Calculated properties

Within LDA on r2SCAN+rVV10 geometries, a vacuum-separated ZrO2 (001) slab containing 6 cation planes and constructed from the tetragonal structure (space group P42/nmc) (indexed on a 3.6 × 3.6 × 5.2 Å cell, with 2 NH3 taken up on each face per 26 Å² cell) (remark: not checked against measurements; it may have no barrier to the lower form; sensitive to the arrangement of H; only metastable) is found to have an abs. face-to-face vacuum-level offset of 0.00 eV.